Computed values

With LAK on r²SCAN geometries, we obtain for an O atom (bonded to 1 Ga and 2 Zn; 3.47 Å from the defect) at an O vacancy (charge 0; the missing O was bonded to 1 Ga and 2 Zn; nearest metals Zn at 1.3 Å, Ga at 1.6 Å, Zn at 1.7 Å, Zn at 3.4 Å and Ga at 3.5 Å) in amorphous Ga-Zn oxide (Ga:Zn = 1:2) (remark: such values missed their lab check; a learned potential made the glass) a quadrupole coupling C_Q of ¹⁷O of 4.76 MHz.

Calculations on layered perovskite Sr5Ti4O13 (Ruddlesden-Popper type) with Ba occupying 4 of the Sr sites in every 2 formula units (lowest arrangement found, stress-free, space group Fmm2, the ideal Ruddlesden-Popper cell's axes a ≤ b) with DFT-LDA (remark: not checked against measurements; functionals disagree on how polar it is; includes local shifts around the defects) yield a mean polar displacement of Ti along a of 0.015 Å, a mean polar displacement of Ti along b of 0.015 Å and a mean polar displacement of Ti along c of 0.000 Å.

With r²SCAN+rVV10, we obtain for the band of the Si-O stretch of OH bonded to Al and Si (one mode per cell) at the reacting site after the step O-SiMe3* + AlMe2(OiPr) → O-AlMe(OiPr)* + SiMe4 (earlier: SiMe3(NMe2) binds at O-H and loses NMe2 as HNMe2) on (101)-oriented alpha-cristobalite SiO2 with 4.9 Q3 Si-OH surface sites per nm² (cell covering 1.6 square nanometres) (remark: not checked against measurements; the product may have lower forms; less sure, as it couples to atoms that were held) an infrared intensity (per cell, field normal to the surface) of 42 km/mol.

With DFT-LDA, we obtain for perovskite BaZrO3 with 1 La and 1 Li both substituting for Ba per 8 formula units (unstressed, most stable arrangement identified, Pm space group, pseudo-cubic notation with a ≤ b ≤ c) (remark: the same calculation in PBEsol on the r2SCAN+rVV10 structure missed its lab check) an optical permittivity along a of 4.88, an optical permittivity along b of 4.86 and an optical permittivity along c of 4.89.

Calculations on fcc Rh Σ3(111)[1-10] symmetrical tilt grain boundary with Ta solute (one segregated atom for every 0.75 nm² of boundary) with DFT (PBEsol) (remark: only its sign in r2SCAN was checked against measurements) yield a Rice-Wang change in the work of separation per solute atom (negative if embrittling) (solute at its most stable site on either fracture surface) of -0.32 eV.

Calculations on the aqueous cleavage of the Si-O bond of Si(C2H5)(CH3)2-OSiH3 (a cluster model of a silylated oxide or low-k film) by F⁻ (3 further explicit waters, etchant at 1 mol/L, an alternative to the lowest path found, direct path with no adduct) with ωB97M-V/SMD//B3LYP-D4 (remark: this method missed its lab check) yield a Gibbs energy barrier at 25 °C (largest rise from the reactants or any minimum reached first) of 91.4 kJ/mol.

With HSE06 on r²SCAN geometries, we obtain for a Zn atom (bonded to 4 O; 3.49 Å from the defect) at an O vacancy with one H 4.1 Å away (charge -1; as H on metal; the missing O was bonded to 2 Ga and 1 Zn; the metals nearest to the vacant site are Zn at 1.3 Å, Ga at 1.4 Å, Ga at 2.5 Å, Ga at 3.3 Å and Ga at 3.7 Å) in amorphous GaZnO_x (Ga/Zn = 2/1) (remark: such values missed their lab check; a learned potential made the glass; metals trap two of the electrons; includes a lasting rearrangement of the glass) a quadrupole coupling C_Q of ⁶⁷Zn of 25.6 MHz.

Calculations on a single Ir impurity atom in amorphous BN with sp² bonding (ensemble mean over amorphous models, lowest-energy site in each) with DD-PBE0 on r²SCAN geometries (remark: not checked against measurements; the glass is a bond-switching model; the guest binds to a flaw of the glass in some cells) yield a transition level above valence band (+1/0) of 1.66 eV and a transition level above valence band (0/-1) of 2.39 eV.